DFT results

SnHf4S8Te2 (P3m1) by r2SCAN+rVV10 -> c33 35.51 GPa, c44 8.10 GPa, Poisson's ratio (Hill) 0.245
GaSCl (R3m), on the lattice of AlSCl by r2SCAN+D3(BJ) -> c33 37.35 GPa, c44 6.60 GPa, Poisson's ratio (Hill) 0.276